DFT results

We ran DFT (PBEsol) on Al2GaN2P in P21, no. 4 (remark: without LO-TO splitting) and found that its highest zone-center phonon frequency is 669 cm⁻¹. We ran DFT (PBEsol) on PbSi3CGe3 in Pmm2, no. 25 (remark: without LO-TO splitting) and found that its highest zone-center phonon frequency is 749 cm⁻¹. When CaC2N2Se2 in C2/c, no. 15 (ε_[010] = +1.2%, uniaxial) is calculated with HSE06 hybrid DFT (remark: without LO-TO splitting), the highest zone-center phonon frequency is 2124 cm⁻¹. We ran r2SCAN meta-GGA on alpha-V2Zn2O7 in C2/c, no. 15 (remark: without LO-TO splitting) and found that its highest zone-center phonon frequency is 980 cm⁻¹. When PbSnZn2Mg2O8 in C2/m, no. 12 (in the Mg2Zn2SnGeO8 lattice) is calculated with DFT (PBEsol) (remark: without LO-TO splitting), the highest zone-center phonon frequency is 673 cm⁻¹. When Na2K4PAs in P-6m2, no. 187 is calculated with PET-OMat-S (machine-learned potential) (remark: without LO-TO splitting), the highest zone-center phonon frequency is 163 cm⁻¹. We ran PET-MAD-S 1.6 (machine-learned potential) on Sn5Ge2Si3 in R3m, no. 160 (at 1 GPa) (remark: without LO-TO splitting) and found that its highest zone-center phonon frequency is 389 cm⁻¹. We ran PET-OMAD-S (machine-learned potential) on InScN2 in I41/amd, no. 141 (remark: without LO-TO splitting) and found that its highest zone-center phonon frequency is 511 cm⁻¹. When Sn2GeSSe5 in P3m1, no. 156 (+3.6% shear, axes [11-20] and [1-100]) is calculated with DFT-LDA (remark: without LO-TO splitting), the highest zone-center phonon frequency is 312 cm⁻¹. We ran DFT (PBEsol) on InLaSe2 in R3m, no. 160 (remark: without LO-TO splitting) and found that its highest zone-center phonon frequency is 150 cm⁻¹. When Sn2Ca3O7 in Cmmm, no. 65 is calculated with DFT (PBEsol) (remark: without LO-TO splitting), the highest zone-center phonon frequency is 845 cm⁻¹. We ran r2SCAN meta-GGA on AlInAsSb in P-4m2, no. 115 (remark: without LO-TO splitting) and found that its highest zone-center phonon frequency is 344 cm⁻¹.